First-principles data

We ran HSE06 hybrid DFT on a regular Si-Si bond plus Cl near the Si₄O₅N₂-on-Si(001) interface (1.0 Å into the Si from interface 1) (remark: one site in one model; the passivant doesn't stay bonded at the defect; this method missed its lab check) and found that its transition level above valence band of Si (+1/-1) is 0.61 eV.

We ran RPBE ΔSCF on r2SCAN+rVV10 geometries on an Al atom (in C2H6Al; bonded to 2 C, and to 3 Mo of the surface) of the adsorbed product of the step AlHMe2 → AlMe2* + H* on uncovered (110) face of molybdenum (coverage 0.89 per nm²) (remark: its lab check passed, but had no case like this; its calibration, in a metal, may not carry over; the product may have lower forms) and found that its core-level Al 2p3/2 binding energy (from the Fermi level, calibrated to one measured line) is 72.30 eV.

When the reaction AsH2* + H* → AsH* + H2(g) (elimination from an adsorbed fragment; the group's H leaves with the other site's H) at two bonded surface atoms (Ge-AsH2 and Ge-H) on Si(110) with all other surface sites terminated by H (1.25 nm² cell) is calculated with RPBE//r2SCAN+rVV10 (remark: not checked against measurements; the path's product lies well above the lowest), the reaction energy (to the separated products) is 1.51 eV, the reaction energy (to the adsorbed products, before desorption) is 1.53 eV and the desorption energy of the gaseous product is -0.02 eV.

We ran ωB97X-D3(BJ) on gaseous triplet CuH(CH3O)I (remark: a species has a lower, rearranged form; a species is a high-lying triplet, not what would really form) and found that its dipole moment is 3.93 D.

We ran r2SCAN ΔSCF on Hg on Si's site in 4H-SiC in P63mc (4H polytype, charge -2, on the Si site with 4 C at 1.89 to 1.90 Å, atom: Si with 4 C at 1.81 to 1.91 Å, 3.1 Å from the defect) (remark: such values missed their lab check; the frozen core may make Si's shifts 10 to 20% too large) and found that its core-level Si 2p binding-energy shift (relative to the same site in the perfect crystal) is -1.00 eV, its core-level Si 2p binding-energy shift (relative to the mean over Si's sites in the perfect crystal) is -0.98 eV, its initial-state part of the Si 2p shift (relative to the same site in the perfect crystal) is -0.99 eV and its final-state (screening) part of the Si 2p shift (relative to the same site in the perfect crystal) is -0.01 eV.

When a Ga atom (bonded to 5 O; 3.73 Å from the defect) at interstitial H (charge -1; as a hydroxyl; nearest metals Ga at 2.4 Å, In at 2.6 Å, Ga at 2.7 Å, Ga at 2.8 Å and Ga at 3.1 Å) in a-In-Ga-O (cation ratio In:Ga = 1:2) is calculated with r2SCAN meta-GGA (remark: not checked against measurements; a learned potential made the glass; metals trap two of the electrons, and in HSE06 such forms are almost never as stable as charge +1; includes a lasting rearrangement of the glass; without the cell's charged background, about 0.2 eV higher per unit of positive charge; with the core hole its sign may differ), the initial-state Ga 1s binding-energy shift (relative to its element's mean in the defect-free film) is -0.18 eV and the initial-state Ga 1s binding-energy shift (relative to the same atom without the defect) is 0.08 eV.

We ran r2SCAN+rVV10 on the band of the O-H stretch of hydrogen-bonded OH bonded to two Al (the 2nd highest in wavenumber of 4 such; one mode per cell) at the reacting site after the step O-H* + (O)2HfCl2* → (O)3HfCl* + HCl (earlier: HfCl4 binds at O-H and loses Cl as HCl, then the grafted group loses Cl as HCl to another O-H) on hydroxylated α-Al2O3(0001), with 15.3 bridging OH per nm² (1.4 nm² cell) (remark: such values missed their lab check in r2SCAN+rVV10; the product may have lower forms) and found that its harmonic wavenumber is 3768 cm-1 and its harmonic wavenumber with D in place of H is 2740 cm-1.

We ran r2SCAN+rVV10 on the band of the Si-O stretch of OH bonded to Si (mixed with the bend of OH bonded to Si; motion of the slab's own bonds; the lower in wavenumber of 2 such; one mode per cell) at the reacting site before the step Zr-O-H* + HfCl4 → Zr-O-HfCl3* + HCl (earlier: ZrCl4 binds at O-H and loses Cl as HCl, then H2O replaces the grafted group's Cl with OH, releasing HCl (three times)) on α-cristobalite SiO2(101) with 4.9 single silanols per nm² (1.6 nm² cell) and found that its mean length of the stretching bonds is 1.627 Å, its Cartesian force constant between the bond's two atoms (along the bond) is 26.9 eV/Å² and its share of the named motion in the band is 48 %.

When the gas-phase abstraction Cu(hfac)(cod) + H → Cu(cyclo[CH2CH2CHCHCH2CHCHCH])(hfac) + H2 (cod: 1,5-cyclooctadiene, hfac: hexafluoroacetylacetonate) is calculated with PBE0-D3(BJ)//ωB97X-D3(BJ) (remark: the same calculation in ωB97M-V missed its lab check on activation energies), the activation enthalpy at 298 K (from separated reactants, doublet path) is 2.4 kJ/mol.

When the aqueous cleavage of the Sn-O bond of Sn(OH)3-OSn(OH)3 (a cluster model of SnO2) by H3PO4 (4 further explicit waters, etchant at 1 mol/L, a path on which the metal first binds the new group) is calculated with ωB97M-V/SMD//B3LYP-D4 (remark: this method missed its lab check; the change with temperature is unreliable; rough, as its top isn't a saddle; the metal has fewer neighbors than in many solids, so may react far more easily than its film; the metal may hold too few waters; ωB97M-V's barriers on metals are below measured ones; forms with a further bridge, which can be much lower, were left out), the Gibbs energy barrier at 80 °C (largest rise from the reactants or any minimum reached first) is 44.2 kJ/mol, the log10 of the Eyring rate per bond in s⁻¹ (80 °C, 1 mol/L of etchant) is 6.3, the Gibbs energy barrier at 160 °C (largest rise from the reactants or any minimum reached first) is 44.0 kJ/mol and the log10 of the Eyring rate per bond in s⁻¹ (160 °C, 1 mol/L of etchant) is 7.6.

We ran LDA on r2SCAN+rVV10 geometries on the short-circuited NbN(111)/Pca2_1-Hf₀.₅Zr₀.₅O₂(001)/NbN(111) heterostructure with each electrode terminated by its N plane (8 cation planes thick, ordered alloy, rock-salt NbN strained to fit the film, abrupt single-domain model, polarization counted from cubic fluorite) (remark: the same calculation in r2SCAN+rVV10 missed its lab check; an electrode reconstructed; includes any change in the interface's bonding) and found that its change in the electron barrier on polarization switching (pointing away from the electrode minus toward it) is -1.63 eV.

When a suspended (001)-oriented film, 1.17 nm in thickness, of TaAs in I4₁md, no. 109 (8 atomic layers, unlike faces with the top one Ta-terminated, with 8.4 F atoms/nm² adsorbed in an ordered layer on the top face, 300 K, current along the less conductive in-plane <100> axis) is calculated with PBEsol on rescaled r2SCAN geometries (remark: not checked against measurements; for the clean film: a lower magnetic state may have been missed), the ratio to the clean film's ballistic conductance (along the same crystal direction) is 0.630.

When an In atom (neighbours O at 2.13, 2.17, 2.19, 2.22 and 2.33 Å; H at 1.91 Å; nearest metal In at 3.25 Å; 1.91 Å from the defect) at an O vacancy holding one H (charge +1; as H on metal; the missing O was bonded to 4 In; nearest metals In at 2.1 Å, In at 2.1 Å, In at 2.4 Å, In at 2.5 Å and In at 3.5 Å) in In₂O₃ in the amorphous state is calculated with HSE06 ΔSCF on r2SCAN geometries (remark: not checked against measurements; a learned potential made the glass; without the cell's charged background, about 0.2 eV higher per unit of positive charge), the core-level In 3d binding-energy shift (relative to its element's mean in the defect-free film) is 0.27 eV.

We ran DD-PBE0 on HSE06 geometries on C on O's site next to Mg on Zr's site in monoclinic ZrO2 in P21/c (charge 0, spin 1, on the O site with 3 Zr at a mean 2.09 Å, about C1 symmetry, nucleus: Zr with 6 O at 2.04 to 2.32 Å and 1 C at 2.52 Å, 2.52 Å from the atom with the most spin) (remark: the sign means little, as η is near 1) and found that its quadrupole coupling eQVzz/h of ⁹¹Zr is -45.0 MHz.

We ran LAK on r2SCAN geometries on a Ga atom (bonded to 4 O at 1.83 to 1.87 Å) in a-Ga-Zn-O (cation ratio Ga:Zn = 1:2) (defect-free, quenched sample 6) (remark: such values missed their lab check; a learned potential made the glass) and found that its quadrupole coupling C_Q of ⁷¹Ga is 14.8 MHz.

We ran r2SCAN meta-GGA on the Ir_Be defect in bromellite (BeO) (remark: the spin is unsure) and found that its unpaired electrons (charge -5) is 0.0, its local moment on the Ir atom (charge +2, in its PAW sphere) is 0.62 μB, its local moment on the Ir atom (charge +1, in its PAW sphere) is 1.34 μB, its local moment on the Ir atom (charge -1, in its PAW sphere) is 1.45 μB and its local moment on the Ir atom (charge -2, in its PAW sphere) is 0.77 μB.

We ran DD-r2SCAN on the V_O defect in hexagonal GeO₂ (net spin 1 μB at charge +1 and 0 μB at charge 0, in a metastable form at charge 0) (remark: one charge is never the lowest (negative U); such values missed their lab check) and found that its emission width at 0 K (electron capture at charge +1) is 0.53 eV and its emission width at 0 K (hole capture at charge 0) is 0.54 eV.

When an In atom (bonded to 5 O; 2.69 Å from the defect) at interstitial H (charge +1; as a hydroxyl; nearest metals Zn at 2.3 Å, Zn at 2.3 Å, In at 2.5 Å, In at 2.6 Å and In at 2.7 Å) in a-In-Zn-O (cation ratio In:Zn = 5:1) is calculated with HSE06 on r2SCAN geometries (remark: such values missed their lab check, which had only other elements; a learned potential made the glass), the quadrupole coupling C_Q of ¹¹⁵In is -170 MHz.

We ran HSE06 hybrid DFT on an O vacancy with added H near the interface of amorphous HfO2 on amorphous SiO2 (1.5 Å into the amorphous SiO2 from interface 1) (remark: one site in one model; not checked against measurements) and found that its binding energy (positive if bound) relative to interstitial H 4.0 Å into the amorphous SiO2 (Fermi level at mid-gap of amorphous HfO2) is 1.21 eV.

When Ge at the W Σ3 (112) symmetric tilt GB with [11̄0] tilt axis (bcc) (one solute atom per 0.74 nm²) is calculated with DFT (PBEsol) (remark: only its sign in r2SCAN was checked against measurements), the Rice-Wang change in the work of separation per solute atom (negative if embrittling) (solute at its most stable site on either fracture surface) is -2.22 eV.

We ran r2SCAN+rVV10 on a parallel bilayer of Bi2Te3 in AbCaB CaBcA stacking (sites lettered from the bottom, anions in capitals) and found that its interlayer spacing between the facing atomic planes is 2.987 Å, its interlayer shear mode of rigid layers is 12.2 cm-1 and its interlayer breathing mode of rigid layers is 16.1 cm-1.

When an O atom (neighbours Zn at 1.91 Å (which has 3 O), Zn at 2.07 Å (4 O), Zn at 2.14 Å (4 O), In at 2.14 Å (5 O); 2.35 Å from the defect) at an O vacancy (charge +2; the missing O was bonded to 1 In and 3 Zn; nearest metals Zn at 1.7 Å, Zn at 1.9 Å, Zn at 2.5 Å, In at 2.7 Å and Zn at 3.3 Å) in amorphous In-Zn oxide (In:Zn = 1:5) (1 eV broadening, energy scale calibrated to ZnO's measured peak) is calculated with LAK with a full core hole on r2SCAN geometries (remark: such values missed their lab check; a learned potential made the glass; includes a lasting rearrangement of the glass), the onset of the O K-edge absorption (where the cross-section reaches 0.25 Mb) is 531.74 eV, the centroid of the O K-edge absorption (over 528 to 548 eV) is 538.28 eV, the peak energy of the O K-edge absorption (1st of 2 peaks) is 533.3 eV and the peak energy of the O K-edge absorption (2nd of 2 peaks) is 544.3 eV.

We ran rev-vdW-DF2 on the reaction Zr(N(CH3)2)3* → Zr(N(CH3)2)2* + N(CH3)2* on Al-terminated D023-ZrAl3(110) (remark: this method puts whole depositions too far uphill) and found that its reaction energy (each species adsorbed separately) is -0.53 eV.

When gaseous ZrCl3(OEt) (name: trichloro(ethoxo)zirconium) is calculated with binary-encounter-Bethe (BEB) theory on Hartree-Fock orbitals with an ωB97M-V threshold (remark: not checked against measurements), the electron-impact ionization rate coefficient (Maxwellian electrons, kT = 2 eV) is 2.5e-16 m³/s.

When the bound S–vacancy pair, with the vacancy on the Mo site, in MoN in Pnma, no. 62 (S next to 5 Mo and 4 N, host N displaced off the lattice sites) is calculated with PBEsol on rescaled r2SCAN geometries (remark: not checked against measurements; the small cell strains the interstitial, raising its energy), the binding energy of interstitial S to the vacancy (positive if they attract, without zero-point energy) is 1.38 eV and the binding energy of interstitial S to the vacancy (positive if they attract, with zero-point energy from r2SCAN) is 1.39 eV.

We ran optB88-vdW//rev-vdW-DF2 on CH₂OH adsorbed on the (0001) surface of ruthenium precovered with 1.3 hfac per nm² (1.59 nm² cell, hfac: hexafluoroacetylacetonate) (remark: the same calculation in rev-vdW-DF2 missed its lab check on clean surfaces; the clean surface's cell may differ in width) and found that its change in adsorption energy from the clean surface (positive if weaker) is -0.37 eV.

We ran rev-vdW-DF2 on Al(hfac) adsorbed on Al-terminated θ-CuAl2(001) precovered with 8.2 F per nm² (1.83 nm² cell, hfac: hexafluoroacetylacetonate) (remark: the surface itself rearranges; may include a further rebuilding of the surface) and found that its longest C-F bond length within the adsorbate is 1.37 Å.

We ran r2SCAN on r2SCAN+rVV10 geometries on a surface Ni atom (bonded to 5 Si, and to Ti of the adsorbate; 0.1 Å below the adsorbate-free surface's top heavy atom) beside reacted TiBr4 (split into Br3Ti (on Ni and Si) and Br (on Si)) on clean (010)-oriented NiSi surface (Pnma convention, b shorter than a and c) (coverage 0.89 per nm²) (remark: the thin slab distorts; the surface is metastable, as it has a lower form; other products may be lower) and found that its Bader charge of Ni (ground state) is -0.50 e and its Bader charge of Ni (with the core hole, counting its charge) is -0.15 e.

When interstitial titanium within the layer of free-standing single-layer 2H-MoSe₂ is calculated with HSE06 hybrid DFT (remark: the same atoms are lower as another defect; a charge is only barely stable; such values missed their lab check), the transition level above valence band (+1/0) is 0.11 eV, the transition level below conduction band (+1/0) is 1.87 eV and the transition level relative to the vacuum level (+1/0) is -5.62 eV.

When an additional C atom in a-Ti₃₅Al₁₅N₅₀ (in one cell, at the highest saddle of the easiest endless path, with nearby atoms N 1.81, Ti 2.00, Ti 2.02, Ti 2.06, Ti 2.19, Ti 2.24 Å away, without zero-point energy) is calculated with RPBE on rescaled r2SCAN geometries (remark: not checked against measurements; a site's energy may be too low, if the glass itself settled; a most stable site has a host atom moved to another place, and a lower one may have been missed; an unconverged hop may be higher; for H in metallic glasses such barriers are mostly above the measured ones; a learned potential made the glass), the activation energy of diffusion is 3.22 eV.

When the HfSe₂/In₂Te₃ heterobilayer with polar α-In₂Se₃-type In₂Te₃ (2×2 on √3×√3 cells, rotated by 30°, the polar layer strained to fit, as the polar layer's dipole switches from away from HfSe2 to toward it) is calculated with HSE06-D3(BJ) on r2SCAN+rVV10 geometries (remark: not checked against measurements), the change in the electrostatic potential step (vacuum above minus below) is 2.024 V.

When the Na_Sn-Y_Sn associate in alpha-SnO (charge 0, atom: Y with 4 O at 2.16 to 2.24 Å, part of the defect) is calculated with r2SCAN ΔSCF (remark: such values missed their lab check, which had only other elements; less sure, as charge may have moved towards the hole), the core-level Y 3d binding-energy shift (relative to Y on Sn's site at charge +1) is -0.37 eV and the final-state (screening) part of the Y 3d shift (relative to Y on Sn's site at charge +1) is 0.06 eV.